{"formula": "Y2Co2CIn2", "sg": "#12", "xc": "PBEsol", "mean distance from the In site to its 3 nearest neighbours [Å]": 2.561}